Simulation summary

Compound  Symmetry  measured  Method  Remark  Result
trigonal CdZn₂Sb₂  P-3m1, no. 164  -  GGA-PBEsol  without LO-TO splitting  highest Γ-point phonon frequency 159 cm⁻¹
cubic GeCoSi  F-43m, no. 216  -  DFT-LDA  -  formation enthalpy -0.38 eV/atom
LiInSi  F-43m  -  GGA-PBEsol  -  lowest optical-branch frequency at the BZ center (negative for an imaginary mode) 250.1 cm⁻¹
lime (CaO)  -  bulk modulus 105.9 GPa (rocksalt)  DFT-LDA  -  K_0 129 GPa